Simulation summary

[LAK on r2SCAN geometries] amorphous oxide of Ga and Zn in the atomic ratio 1:2, Ga atom (bonded to 4 O; 3.02 Å from the defect) at interstitial H (charge -1; as H on metal; nearest metals Zn at 1.6 Å, Zn at 1.7 Å, Zn at 2.9 Å, Ga at 3.0 Å and Zn at 3.2 Å) (remark: such values missed their lab check; a learned potential made the glass; usually not the lowest form at this charge): ⁷¹Ga quadrupolar coupling constant C_Q = -23.1 MHz
[rev-vdW-DF2] the reaction H2* + Cl* → HCl* + H* on Si-terminated IrSi(011) (axes b < a < c) (remark: this method missed its lab check): activation energy relative to the separately adsorbed reactants = 0.94 eV
[rev-vdW-DF2] the reaction CH3Br* → CH3* + Br* on N-terminated ε-TaN(10-11): d_TS(C-Br), breaking bond = 2.78 Å, magnitude of the TS imaginary frequency with the slab atoms held fixed = 118 cm^-1, Bader charge on the adsorbate in the transition state (net) = -0.49 e, zero-point energy correction to the forward activation energy = -0.10 eV
[LAK on r2SCAN geometries] a-InGaZnO₄ obtained at a quenching rate of 270 K ps⁻¹, In atom (bonded to 5 O; 2.86 Å from the defect) at an O vacancy holding two H (charge 0; as two H on metals; the missing O was bonded to 2 In and 1 Ga; nearest metals Ga at 1.8 Å, In at 2.3 Å, Zn at 2.8 Å, In at 2.9 Å and Zn at 3.5 Å) (remark: such values missed their lab check, which had only other elements; a learned potential made the glass; includes a lasting rearrangement of the glass; the sign means little, as η is near 1): C_Q (e²qQ/h) of ¹¹⁵In = 159 MHz
[r2SCAN ΔSCF on r2SCAN+rVV10 geometries] bare C54-TiSi2(001), Ta atom (in C8H24N4Ta; bonded to 4 N, and to 2 Si of the surface) of reacted Ta(NMe2)5 (split into C8H24N4Ta (on Si and Ti) and C2H6N (on Ti)), coverage 0.64 per nm² (remark: not checked against measurements; the thin slab distorts; the surface is metastable, as it has a lower form; other products may be lower; less sure for a transition metal in a compound): core-level Ta 4f7/2 binding-energy shift (relative to Ta bonded to 5 N in gaseous Ta(NMe2)5, after adding the adsorbate-free surface's work function) = -1.95 eV, initial-state part of the Ta 4f7/2 shift (relative to Ta bonded to 5 N in gaseous Ta(NMe2)5, after adding the adsorbate-free surface's work function) = 0.61 eV, final-state (screening) part of the Ta 4f7/2 shift (relative to Ta bonded to 5 N in gaseous Ta(NMe2)5, after adding the adsorbate-free surface's work function) = -2.56 eV
[HSE06 + Boltzmann transport with a constant mean free path] Y₄Co₃Ga₁₆ (No. 123), r2SCAN-optimized geometry (remark: the same calculation in r2SCAN missed its lab check; so anisotropic that a polycrystal's value can lie far from the mean): low-field ordinary Hall constant at 295 K for a field applied along the a direction (positive if hole-like) = -16.8 ×10⁻¹⁰ m³/C, ordinary weak-field Hall coefficient at 295 K with the field along the c axis (negative for electron-like carriers) = 0.355 ×10⁻¹⁰ m³/C, 295 K ordinary Hall coeff. (low field, avg. over directions, − for electrons, + for holes) = -11.1 ×10⁻¹⁰ m³/C
[ωB97M-V/SMD//B3LYP-D4] aqueous etching reaction in which HF acts with H₃PO₄ to split the Si–N bond of Si(NH₂)₃-NH₂ (a model cluster for Si3N4), associative reaction path, 1 M etchant as a preformed complex, 3 added explicit waters (remark: this method missed its lab check): ΔG‡ of TS4 (Si–N bond scission) measured from the separated reactants at 25 °C = -106.9 kJ/mol, relative Gibbs energy of the post-reaction complex (25 °C, separated reactants as zero) = -160.8 kJ/mol
[optB88-vdW//r2SCAN+rVV10] bare W(110), reaction Ru(tmm)(CO)3 → C7H5O3Ru* + H* (by C-H scission; Ru(tmm)(CO)3 = tricarbonyl(trimethylenemethane)ruthenium) at a full inhibitor layer of trimethoxy(propyl)silane (bound by Si(nPr)(OMe)3 → SiC5H13O2* + CH2O* + ½ H2; 2.0 per nm²), 1.48 nm² cell (remark: not checked against measurements; an unconfirmed saddle; the inhibitors move aside, over an unknown barrier): apparent activation energy relative to the separated reactants = 1.20 eV, activation energy E_a referenced to the adsorbed state = 2.05 eV, E_TS(inhibited) − E_TS(uninhibited), each at its best site = 5.79 eV
[r2SCAN ΔSCF] a-InGaZnO (In:Ga:Zn = 5:1:3), Ga atom (neighbours O at 1.77, 1.86, 1.87 and 1.88 Å; nearest metal Zn at 3.03 Å), sample 2, generated by quenching, no defect introduced (remark: not checked against measurements; a learned potential made the glass): E_B(Ga 2p) − ⟨E_B(Ga 2p, defect-free film)⟩ = -0.02 eV
[harmonic transition-state theory on RPBE//rev-vdW-DF2] AlHF(ads) → AlH(ads) + F(ads) on the Mo(110) surface: log₁₀ of the forward rate constant k_f (s⁻¹) at 200 °C = -0.7, log₁₀ of the forward rate constant k_f (s⁻¹) at 300 °C = 1.6, log₁₀ of the forward rate constant k_f (s⁻¹) at 400 °C = 3.3, common logarithm of the rate constant of the back reaction in s⁻¹ per site, at 300 °C and unit coverages = 10.5
[RPBE//rev-vdW-DF2] CH₃CHCHC(CH₃)O adsorbed on the Al/Ni-terminated NiAl(110) surface (remark: the same calculation in rev-vdW-DF2 missed its lab check): adsorption energy E_ads (negative = bound) = 0.26 eV, formation energy relative to CH₄(g), H₂O(g) and H₂(g) = 6.22 eV
[rev-vdW-DF2//r2SCAN+rVV10] fluorinated w-ZnO(10-10) (11.9 F/nm²), reaction Zn* + 2 F* + 2 CH3OH(g) → Zn vacancy + Zn(OCH3)2(g) + 2 HF(g) at a top Zn atom (originally bonded to 4 F and 1 O), 1.34 nm² surface cell (remark: r2SCAN+rVV10 missed its lab check on which materials etch; the surface is metastable, as it has a lower form): overall reaction energy, normalized per atom removed = 2.93 eV
[r2SCAN] Cl at the coincidence interface of Ir(111) with bcc Ta(110), one solute atom per 0.77 nm², matched at 6:5 surface cells, rotated by 19.5°, Ta strained by 0.8% and -1.3% (remark: not checked against measurements; an idealized interface, with no sites tried inside the Ta): segregation energy at the most stable site, relative to a substitutional site in bulk Ir (negative = favorable segregation) = -2.09 eV
[PBEsol at r2SCAN's lattice] 4H-silicon carbide (No. 186), complex of Si-site P and a C self-interstitial, 4H polytype, charge +1, Cs symmetry, local vibrational mode: the 3rd highest of 4, an asymmetric Si-C-Si stretch (remark: the ground state's spin is unsure; may lie within the host's longitudinal optical band): vibrational frequency in the harmonic approximation = 976 cm^-1
[HSE06 on r2SCAN geometries] a-InGaZnO (In:Ga:Zn = 4:1:1), O atom (bonded to 4 In; 2.65 Å from the defect) at an O vacancy holding one H (charge -1; as H on metal; the missing O was bonded to 2 In and 1 Ga; nearest metals In at 1.7 Å, In at 1.8 Å, In at 2.1 Å, In at 3.0 Å and In at 3.6 Å) (remark: such values missed their lab check; a learned potential made the glass; it may ionize in a larger cell; metals trap two of the electrons, and in HSE06 such forms are almost never as stable as charge +1): oxygen-17 quadrupolar coupling C_Q = 2.10 MHz
[PBEsol on rescaled r2SCAN geometries] magnesium oxide (No. 225), brittle cleavage parallel to the (210) crystallographic plane, cut between atomic planes 0.94 Å apart, with Mg and O outermost on both sides, reconstructed in a cell of 4.20 × 9.38 Å (remark: not checked against measurements): relaxed W_sep (two-surface total, lowest-energy r2SCAN geometry found) = 3.03 J/m²